First-principles data

Formula; System; Functional; Remark; Log10 of the rate of crossing the barrier in s⁻¹ (from the gas at 1 Torr, per free site, 25 °C); Log10 of the rate of crossing the barrier in s⁻¹ (from the gas at 1 Torr, per free site, 250 °C); Log10 of the rate of crossing the barrier in s⁻¹ (from the gas at 1 Torr, per free site, 600 °C); Log10 of the rate constant of crossing the barrier in s⁻¹ (from the adsorbed state, 25 °C); Log10 of the rate constant of crossing the barrier in s⁻¹ (from the adsorbed state, 250 °C)
Si(111), with one H on each top Si atom; etch step (*Si)SiI3 + H2O(g) → *SiH + SiI3(OH)(g) (H2O breaking the last Si-Si back bond), 1.15 nm² cell; transition-state theory on rev-vdW-DF2//r²SCAN+rVV10; "r2SCAN+rVV10 missed its lab check on barriers; a lower path may exist"; -24.4; -13.0; -6.7; -19.0; -6.5